Simulation summary

| crystal | symmetry | system | functional | remark | result | experiment |
|---|---|---|---|---|---|---|
| Pt2NiCuAl6 | Cm | Au substituting for Pt (next to 8 Al, 2 Cu and 1 Pt), 1 in 6 | DFT-PBEsol | - | density of states N(E) averaged over approximately E_F ± 0.4 eV 0.206 states/eV per atom | - |
| In2GaAs2Sb | P-3m1, #164 | (10-10) surface plane, 3.4 Å film | DFT-HSE06 | - | calculated energy gap 0.00 eV | - |
| V3AlN | Cmcm | - | MACE-MPA-0 (machine-learned potential) | - | atomic volume 12.1 A^3/atom | - |
| K2MnSe2 | Ibam, #72 | neutral interstitial hydrogen atom, 30-atom cell | DFT (LDA) | not the ground state | M_tot per cell 29 μB; largest on-site spin moment 4.413 μB | - |
| Cs2Zn3Cd5P2As4 | Fmm2 | - | DFT-PBEsol | doubtful: the cell and its end members may not have kept one structure | ΔH_mix relative to CsZn4PAs2 (P4/mmm) and CsCd4PAs2 (P4/mmm) 28.84 meV per atom | - |
| Ag3Cu2 | P4/mmm, #123 | (110) surface plane, 8.0 Å film | DFT-HSE06 | - | density of states N(E) averaged over approximately E_F ± 0.2 eV 0.257 states/eV per atom | - |
| Na2ZnPH | P2_1/m, #11 | (100) surface plane, 6.0 Å film | HISS | - | valence band maximum below the vacuum level 2.63 eV | - |
| Sc3SiC | Pm-3m, #221 | indium incorporated on the silicon sublattice, 25% In | DFT-r2SCAN | - | cell length a 4.448 Å; avg. dopant–NN distance (12 neighbors) 3.180 Å; ΔV_atom/V_atom 2.039 % | - |
| scheelite-type LiBiF4 | - | (101) surface plane, 14.3 Å film | DFT-HSE06 | - | surface energy γ 0.46 J/m² | - |
| CrPdP | - | (10-10) slab, about 11 Å thick, with W for the outermost Cr | DFT-r2SCAN | - | WF 4.58 eV | - |
| Sc2HfSiO7 | Cm, #8 | neutral oxygen vacancy (site 2 of 5), 44-atom cell | DFT-r2SCAN | - | calculated largest gap near E_F 3.079 eV; calculated energy of the lowest unoccupied state relative to the highest occupied state 1.827 eV | - |
| Mg2Pt9Ag | P4/mmm, #123 | gold incorporated on the magnesium sublattice, 1 in 8 | DFT-PBEsol | - | ΔE_sub 2.53 eV | - |
| La3AuAl3Si2 | P-62m, #189 | (10-10) surface plane, 18.7 Å film | DFT-r2SCAN | - | density of states N(E) averaged over approximately E_F ± 0.2 eV 0.454 states/eV per atom | - |
| ordered Cd0.5Hg0.5Te | I-42d, #122 | (110) surface plane, 11.5 Å film | HISS | - | CBM depth below vacuum 3.97 eV | - |
| Sc3AgIn2 | P4/mmm, #123 | (110) surface plane, 9.5 Å film | DFT-PBEsol | - | calculated energy gap 0.00 eV | - |
| fluorite-type PtSn2 | Fm-3m, #225 | (311) surface plane, 9.7 Å film | DFT-r2SCAN | - | WF 4.58 eV | - |
| Nb2NiAs | P2_1/m, #11 | - | DFT-PBEsol | - | atomic volume 15.1 A^3/atom | - |
| ZrCo2Zn | P4/mmm, #123 | - | DFT-r2SCAN | - | cell length a 4.030 Å; unit-cell edge length c 3.286 Å | - |
| La3Pd | Pnma, #62 | (100) surface plane, 3.6 Å film | r²SCAN+SOC | - | density of states N(E) averaged over approximately E_F ± 0.2 eV 2.104 states/eV per atom | - |
| HgZn2Se2Te | P3m1, #156 | (11-20) surface plane, 6.3 Å film | r²SCAN+rVV10 | - | CBM depth below vacuum 4.01 eV | - |
| HoPd2Si2 | I4/mmm, #139 | - | DFT-PBEsol | - | largest on-site spin moment 3.574 μB | ordered moment = 7.7 μB (for Ho) |
| RuCoAl2 | Cmmm, #65 | - | DFT-PBEsol | doubtful: it relaxed to a cell whose proportions differ from the given one's by over 8% | density of states N(E) averaged over approximately E_F ± 0.4 eV 0.622 states/eV per atom; arithmetic mean of the Voigt and Reuss shear moduli 118.6 GPa; polycrystalline Young's modulus (Hill) 297.9 GPa; elastic stiffness c11 325.7 GPa; elastic stiffness c12 132.4 GPa; elastic stiffness c13 142.9 GPa | - |
| MnHg3Se4 | P-43m, #215 | - | DFT-PBEsol | - | density of states N(E) averaged over approximately E_F ± 0.4 eV 0.087 states/eV per atom; spin polarisation of the electronic states near the Fermi level 52.60 %; largest on-site spin moment 4.137 μB | - |
| Ca2PtAu | Amm2, #38 | nickel incorporated on the platinum sublattice, 1 in 6 | DFT-PBEsol | - | density of states N(E) averaged over approximately E_F ± 0.4 eV 0.401 states/eV per atom | - |
| MgVO3 | Cmcm, #63 | niobium incorporated on the vanadium sublattice, 1 in 8 | DFT-HSE06 | doubtful | calculated largest gap near E_F 2.098 eV | - |
| Ca4IrZn | C2/c, #15 | (001) surface plane, 8.2 Å film | DFT-HSE06 | - | density of states N(E) averaged over approximately E_F ± 0.2 eV 0.554 states/eV per atom | - |
| CaRuNiSi2 | I-4m2, #119 | (100) surface plane, 5.9 Å film | DFT-HSE06 | doubtful: it includes the strain energy of another functional's geometry | surface energy γ 1.81 J/m² | - |
| CaMgScIn | F-43m, #216 | yttrium incorporated on the scandium sublattice, 1 in 8 | SOGGA | - | density of states N(E) averaged over approximately E_F ± 0.4 eV 0.690 states/eV per atom | - |
| CoCu2Al8 | C2/m, #12 | (001) surface plane, 14.9 Å film | DFT-PBEsol | - | surface energy γ 1.25 J/m² | - |
| NaCN4H3O | Pmma | sheet, 1 layer | DFT (LDA) | - | valence band maximum below the vacuum level 6.77 eV | - |
| CV2 | P-3m1, #164 | cadmium incorporated on the vanadium sublattice, 1 in 18 | DFT-r2SCAN | - | cell length a 2.899 Å; unit-cell edge length c 4.548 Å; avg. dopant–NN distance (3 neighbors) 2.289 Å; ΔV_atom/V_atom 2.640 % | - |
| Ba2Sr2Ca3 | P-1, #2 | (010) surface plane, 17.0 Å film | r²SCAN+SOC | - | WF 2.67 eV | - |